Computed values

Task: estimate the r2SCAN meta-GGA result for Ta2MnAl3 (space group Cmcm).
Answer: bulk modulus B 163 GPa

Q: What does r2SCAN meta-GGA give for cubic Sr3SbBr3 (space group Pm-3m)?
A: The bulk modulus B is 28 GPa.

Q: What does r2SCAN meta-GGA give for CsK2Cu3As2 (space group R-3m)?
A: The bulk modulus B is 26 GPa.

Task: estimate the r2SCAN meta-GGA result for Ga2TiO5 (space group Cmcm).
Answer: bulk modulus B 188 GPa

Q: What does r2SCAN+rVV10 give for α-BaZr(PO4)2 (space group C2/m)?
A: The bulk modulus B is 61 GPa.

Task: estimate the r2SCAN meta-GGA result for orthorhombic Cs2LiVO4 (space group Cmc2_1).
Answer: bulk modulus B 33 GPa

Task: estimate the r2SCAN meta-GGA result for trigonal SrLaTe2 (space group P-3m1).
Answer: bulk modulus B 45 GPa

Q: What does r2SCAN+D4 give for triclinic phosphorus pentasulfide (space group P-1)?
A: The bulk modulus B is 9 GPa.

Q: What does r2SCAN+rVV10 give for monoclinic FeTaTe3 (space group P2_1/m)?
A: The bulk modulus B is 29 GPa.

Task: estimate the r2SCAN meta-GGA result for tetragonal Na4RhO4 (space group I4/m).
Answer: bulk modulus B 50 GPa

Q: What does r2SCAN meta-GGA give for monoclinic ordered ZnGeAs0.5P1.5 (space group C2)?
A: The bulk modulus B is 81 GPa.

Q: What does r2SCAN meta-GGA give for K2NaH2IO6·4H2O (space group P-1)?
A: The bulk modulus B is 34 GPa.

Q: What does r2SCAN meta-GGA give for hexagonal Ag6ZnAl (space group P-6m2)?
A: The bulk modulus B is 107 GPa.

Q: What does r2SCAN+U give for ScVO3 (space group R-3)?
A: The bulk modulus B is 203 GPa.

Task: estimate the r2SCAN meta-GGA result for Y2WO6 (space group P42/mnm).
Answer: bulk modulus B 176 GPa

Q: What does r2SCAN+rVV10 give for monoclinic Tl2BiSbTe4 (space group P2/m)?
A: The bulk modulus B is 35 GPa.